Formula  Space group  Theory  Result
Cu5Au2Zn4  C2/m  r²SCAN  bare conduction-electron plasma energy Ep 7.80 eV; minimum Drude plasma frequency over polarization directions 7.41 eV; energy of the lowest plasmon mode 10.43 eV; negative of the ratio of the real to the imaginary part of the permittivity at 633 nm 3.3; αs (opaque sample) 19 %; daylight transmission at 10 nm thickness 47 %
ZrNb2Mn3  P4/mmm  r²SCAN  bare conduction-electron plasma energy Ep 4.58 eV; minimum Drude plasma frequency over polarization directions 2.52 eV; energy of the lowest plasmon mode 18.44 eV; negative of the ratio of the real to the imaginary part of the permittivity at 633 nm 0.00; αs (opaque sample) 42 %; daylight transmission at 10 nm thickness 27 %
Pd3B  P6322  r²SCAN  bare conduction-electron plasma energy Ep 5.33 eV; minimum Drude plasma frequency over polarization directions 5.07 eV; energy of the lowest plasmon mode 21.91 eV; negative of the ratio of the real to the imaginary part of the permittivity at 633 nm 0.41; αs (opaque sample) 37 %; daylight transmission at 10 nm thickness 29 %
ZrNiCu  I4mm  r²SCAN  bare conduction-electron plasma energy Ep 4.29 eV; minimum Drude plasma frequency over polarization directions 3.74 eV; energy of the lowest plasmon mode 14.73 eV; interband transition threshold 0.50 eV; αs (opaque sample) 51 %; daylight transmission at 10 nm thickness 19 %
Y3P2Se  I4/mmm  r²SCAN  bare conduction-electron plasma energy Ep 4.37 eV; minimum Drude plasma frequency over polarization directions 4.13 eV; energy of the lowest plasmon mode 1.39 eV; extent of the optically clear region above the plasmon energy 0.27 eV; αs (opaque sample) 59 %; daylight transmission at 10 nm thickness 58 %
Sm3Ru2Ge4  C2/m  r²SCAN  bare conduction-electron plasma energy Ep 2.79 eV; minimum Drude plasma frequency over polarization directions 1.97 eV; energy of the lowest plasmon mode 15.96 eV; αs (opaque sample) 48 %; daylight transmission at 10 nm thickness 29 %; energy width ΔE of the hyperbolic window 0.00 eV
La8Au2Al  Imm2  r²SCAN  bare conduction-electron plasma energy Ep 1.82 eV; minimum Drude plasma frequency over polarization directions 1.72 eV; energy of the lowest plasmon mode 11.02 eV; negative of the ratio of the real to the imaginary part of the permittivity at 633 nm 0.53; αs (opaque sample) 34 %; daylight transmission at 10 nm thickness 22 %
SrIrSn5  P4/mmm  r²SCAN  bare conduction-electron plasma energy Ep 4.01 eV; minimum Drude plasma frequency over polarization directions 3.87 eV; energy of the lowest plasmon mode 13.81 eV; negative of the ratio of the real to the imaginary part of the permittivity at 633 nm 0.09; αs (opaque sample) 38 %; daylight transmission at 10 nm thickness 18 %
SnAsSe4  C2/m  r2SCAN+rVV10  bare conduction-electron plasma energy Ep 2.64 eV; minimum Drude plasma frequency over polarization directions 1.40 eV; energy of the lowest plasmon mode 8.22 eV; interband transition threshold 0.31 eV; αs (opaque sample) 64 %; daylight transmission at 10 nm thickness 48 %
ZrNi4Al2  P21/m  r²SCAN  bare conduction-electron plasma energy Ep 3.32 eV; minimum Drude plasma frequency over polarization directions 2.53 eV; energy of the lowest plasmon mode 16.60 eV; negative of the ratio of the real to the imaginary part of the permittivity at 633 nm 0.04; αs (opaque sample) 43 %; daylight transmission at 10 nm thickness 26 %
Zr5PdZn4  P4/mmm  r²SCAN  bare conduction-electron plasma energy Ep 2.52 eV; minimum Drude plasma frequency over polarization directions 1.68 eV; energy of the lowest plasmon mode 15.01 eV; αs (opaque sample) 43 %; daylight transmission at 10 nm thickness 21 %; energy width ΔE of the hyperbolic window 0.00 eV
La2Ru2Zn  C2/c  r²SCAN  bare conduction-electron plasma energy Ep 2.10 eV; minimum Drude plasma frequency over polarization directions 1.76 eV; energy of the lowest plasmon mode 13.40 eV; αs (opaque sample) 44 %; daylight transmission at 10 nm thickness 19 %; energy width ΔE of the hyperbolic window 0.00 eV
YSc2MgPd4  R-3m  r²SCAN  bare conduction-electron plasma energy Ep 5.41 eV; energy of the lowest plasmon mode 10.94 eV; negative of the ratio of the real to the imaginary part of the permittivity at 633 nm 0.82; αs (opaque sample) 35 %; daylight transmission at 10 nm thickness 50 %; energy width ΔE of the hyperbolic window 0.00 eV
Zr2CuAu  P4mm  r²SCAN  bare conduction-electron plasma energy Ep 4.63 eV; minimum Drude plasma frequency over polarization directions 4.17 eV; energy of the lowest plasmon mode 13.79 eV; αs (opaque sample) 44 %; daylight transmission at 10 nm thickness 17 %; energy width ΔE of the hyperbolic window 0.00 eV
Ba2PtAgZn  P21/m  r²SCAN  bare conduction-electron plasma energy Ep 2.64 eV; minimum Drude plasma frequency over polarization directions 1.93 eV; energy of the lowest plasmon mode 8.36 eV; negative of the ratio of the real to the imaginary part of the permittivity at 633 nm 0.22; αs (opaque sample) 47 %; daylight transmission at 10 nm thickness 40 %
SrPt2Sn2  P4/nmm  r²SCAN  bare conduction-electron plasma energy Ep 4.78 eV; minimum Drude plasma frequency over polarization directions 3.04 eV; energy of the lowest plasmon mode 12.12 eV; negative of the ratio of the real to the imaginary part of the permittivity at 633 nm 0.70; αs (opaque sample) 35 %; daylight transmission at 10 nm thickness 36 %
ScSi  Cmcm  r²SCAN  bare conduction-electron plasma energy Ep 3.31 eV; minimum Drude plasma frequency over polarization directions 2.81 eV; energy of the lowest plasmon mode 16.16 eV; αs (opaque sample) 50 %; daylight transmission at 10 nm thickness 30 %; energy width ΔE of the hyperbolic window 0.00 eV
SrRu4P3  P4/mmm  r²SCAN  bare conduction-electron plasma energy Ep 4.21 eV; minimum Drude plasma frequency over polarization directions 2.67 eV; energy of the lowest plasmon mode 18.92 eV; negative of the ratio of the real to the imaginary part of the permittivity at 633 nm 0.10; αs (opaque sample) 46 %; daylight transmission at 10 nm thickness 36 %
LaYPd2In4  Amm2  r²SCAN  bare conduction-electron plasma energy Ep 3.39 eV; minimum Drude plasma frequency over polarization directions 2.95 eV; energy of the lowest plasmon mode 12.17 eV; negative of the ratio of the real to the imaginary part of the permittivity at 633 nm 0.00; αs (opaque sample) 44 %; daylight transmission at 10 nm thickness 23 %
Hf6CoSn2  P-62m  r²SCAN  bare conduction-electron plasma energy Ep 4.08 eV; minimum Drude plasma frequency over polarization directions 1.90 eV; energy of the lowest plasmon mode 17.44 eV; αs (opaque sample) 46 %; daylight transmission at 10 nm thickness 26 %; energy width ΔE of the hyperbolic window 0.00 eV
Y4Ag2In5  P2/m  r²SCAN  bare conduction-electron plasma energy Ep 3.90 eV; minimum Drude plasma frequency over polarization directions 3.14 eV; energy of the lowest plasmon mode 12.22 eV; negative of the ratio of the real to the imaginary part of the permittivity at 633 nm 0.07; αs (opaque sample) 41 %; daylight transmission at 10 nm thickness 29 %
LaAgHg  P-6m2  r²SCAN  bare conduction-electron plasma energy Ep 4.16 eV; minimum Drude plasma frequency over polarization directions 3.73 eV; energy of the lowest plasmon mode 10.73 eV; negative of the ratio of the real to the imaginary part of the permittivity at 633 nm 1.1; αs (opaque sample) 35 %; daylight transmission at 10 nm thickness 40 %
Zr4Co3Al16  P4/mmm  r²SCAN  bare conduction-electron plasma energy Ep 3.22 eV; minimum Drude plasma frequency over polarization directions 2.41 eV; energy of the lowest plasmon mode 16.54 eV; αs (opaque sample) 44 %; daylight transmission at 10 nm thickness 24 %; energy width ΔE of the hyperbolic window 0.00 eV
CaAu4Ge2  C2/m  r²SCAN  bare conduction-electron plasma energy Ep 4.12 eV; minimum Drude plasma frequency over polarization directions 3.08 eV; energy of the lowest plasmon mode 11.78 eV; negative of the ratio of the real to the imaginary part of the permittivity at 633 nm 0.17; αs (opaque sample) 40 %; daylight transmission at 10 nm thickness 20 %
La4Cu5Sb8  P4mm  r²SCAN  bare conduction-electron plasma energy Ep 4.42 eV; minimum Drude plasma frequency over polarization directions 0.53 eV; energy of the lowest plasmon mode 14.21 eV; αs (opaque sample) 47 %; daylight transmission at 10 nm thickness 23 %; energy width ΔE of the hyperbolic window 0.66 eV
CoNiIr  Imm2  r²SCAN  bare conduction-electron plasma energy Ep 5.55 eV; minimum Drude plasma frequency over polarization directions 4.54 eV; energy of the lowest plasmon mode 21.67 eV; negative of the ratio of the real to the imaginary part of the permittivity at 633 nm 0.44; αs (opaque sample) 29 %; daylight transmission at 10 nm thickness 15 %
Hf2Pd2Al  P4/mbm  r²SCAN  bare conduction-electron plasma energy Ep 3.99 eV; minimum Drude plasma frequency over polarization directions 2.66 eV; energy of the lowest plasmon mode 15.08 eV; αs (opaque sample) 41 %; daylight transmission at 10 nm thickness 23 %; energy width ΔE of the hyperbolic window 0.00 eV
K2SrInAs2  Pmc21  r2SCAN+rVV10  bare conduction-electron plasma energy Ep 1.65 eV; minimum Drude plasma frequency over polarization directions 0.48 eV; energy of the lowest plasmon mode 0.86 eV; interband transition threshold 1.07 eV; extent of the optically clear region above the plasmon energy 0.21 eV; αs (opaque sample) 70 %
MgTi4AlN2  P-6m2  r²SCAN  bare conduction-electron plasma energy Ep 2.44 eV; minimum Drude plasma frequency over polarization directions 1.45 eV; energy of the lowest plasmon mode 15.10 eV; αs (opaque sample) 46 %; daylight transmission at 10 nm thickness 27 %; energy width ΔE of the hyperbolic window 0.00 eV
ScCu4  I4/m  r²SCAN  bare conduction-electron plasma energy Ep 4.74 eV; minimum Drude plasma frequency over polarization directions 4.56 eV; energy of the lowest plasmon mode 12.88 eV; negative of the ratio of the real to the imaginary part of the permittivity at 633 nm 0.19; αs (opaque sample) 42 %; daylight transmission at 10 nm thickness 21 %
Ca3AgAl3Si2  P-62m  r²SCAN  bare conduction-electron plasma energy Ep 2.29 eV; minimum Drude plasma frequency over polarization directions 2.13 eV; energy of the lowest plasmon mode 13.91 eV; αs (opaque sample) 45 %; daylight transmission at 10 nm thickness 16 %; energy width ΔE of the hyperbolic window 0.00 eV
HfTa4Fe5  P4/mmm  r²SCAN  bare conduction-electron plasma energy Ep 4.56 eV; minimum Drude plasma frequency over polarization directions 4.30 eV; energy of the lowest plasmon mode 20.67 eV; αs (opaque sample) 44 %; daylight transmission at 10 nm thickness 18 %; energy width ΔE of the hyperbolic window 0.00 eV